DFT results

compound	case	functional	nearest-neighbor Re-S distance (charge state +2) [Å]	Re off-site displacement, q = +2 [Å]	nearest-neighbor Re-S distance (charge state +1) [Å]	Re off-site displacement, q = +1 [Å]
zinc blende cadmium(II) sulfide	Re(Cd) defect	r²SCAN	2.27	0.02	2.30	0.03